Computed values

[DD-PBE0 on HSE06 geometries] baddeleyite (ZrO2), Ca-for-Zr substitution next to a Ta-for-Zr substitution (Ca_Zr–Ta_Zr), charge -2, spin 1/2, about C1 symmetry, nucleus: Zr with 7 O at 2.07 to 2.27 Å, 3.46 Å from the atom with the most spin (remark: hardly checked against measurements for such a metal; the isotropic part is numerically unsure by about 3 MHz; the isotropic part lacks core polarization): a_iso(⁹¹Zr) = -5.11 MHz